Calculated properties

Crystal; Symmetry; Case; Method; Theoretical band gap Eg [eV]; experimental value
ScAlN2; P-4m2, no. 115; biaxially strained by -1% in the (001) plane; evGW0@r2SCAN; 3.56; -
AlSiP; P3m1, no. 156; -; GGA-PBEsol; 0.89; -
KTbS2; R-3m, no. 166; -; CAM-B3LYP; 5.88; -
C2BrNO; P-1, no. 2; pressure: 4.5 GPa; DD-PBE0; 5.05; -
WMo2STe3Se2; Cm; -1.5% biaxial strain in the (001) plane; RS-DDH; 1.45; -
hexagonal Li3Sb; -; -; DD-RSH-CAM; 1.04; band gap 1.0 eV (hexagonal, n-type)
Ga4N3As; P3m1, no. 156; -; N12-SX; 0.00; -
Sc3HF2Br3I3; Cm; -; LAK; 2.38; -
BiSbTi4O11; Cm; -; BEEF-vdW; 2.02; -
Ag2CuSbSe4; I-4; on the lattice of Ag2CuPSe4; LDA; 0.00; -
RbSnBr3; R-3c; -; GW (G₀W₀@PBEsol); 1.78; -
CaCu2Te2; P-3m1, no. 164; -; DD-r2SCANH; 1.85; -